{"formula": "wurtzite GaN", "sg": "P63mc", "case": "Li on Ga's site next to S on N's site, charge +1, spin 1, about Cs symmetry, nucleus: N with 3 Ga at 1.94 to 1.98 Å and 1 Li at 2.12 Å, with the most spin, mean of 2 alike", "xc": "r2SCAN on HSE06 geometries", "remark": "in a test radical the isotropic part was over 25% off the all-electron value", "isotropic ¹⁴N hfcc [MHz]": 23.1, "dipolar hyperfine coupling T of ¹⁴N (A∥ = A_iso + 2T) [MHz]": 16.3}
{"formula": "h-BN", "sg": "P63/mmc", "case": "Mg on B's site next to O on N's site, at the measured lattice, charge -1, spin 1/2, about Cs symmetry, nucleus: N with 3 B at 1.43 to 1.45 Å, 4.11 Å from the atom with the most spin, mean of 2 alike", "xc": "PBEsol on HSE06 geometries", "isotropic ¹⁴N hfcc [MHz]": 0.82, "dipolar hyperfine coupling T of ¹⁴N (A∥ = A_iso + 2T) [MHz]": 0.12, "quadrupolar coupling constant CQ for nitrogen-14 [MHz]": 0.24, "Voronoi spin population of the atom [electrons]": 0.002}
{"formula": "AlN (aluminum nitride)", "case": "Na_Al center, charge -1, spin 1/2, about Cs symmetry, nucleus: N with 3 Al at 1.80 to 1.82 Å and 1 Na at 2.17 Å, 3.61 Å from the atom with the most spin, mean of 2 alike", "xc": "PBEsol on HSE06 geometries", "isotropic ¹⁴N hfcc [MHz]": 1.15, "dipolar hyperfine coupling T of ¹⁴N (A∥ = A_iso + 2T) [MHz]": 3.27, "quadrupolar coupling constant CQ for nitrogen-14 [MHz]": -0.36, "Voronoi spin population of the atom [electrons]": 0.070}